DFT results

We ran PBEsol+D3(BJ) on the tetragonal In2GaP3 (100) surface in I-4m2, No. 119 (6.1 Å film) (remark: doubtful: it includes the strain energy of another functional's geometry) and found that its γ_surf is 1.06 J m⁻².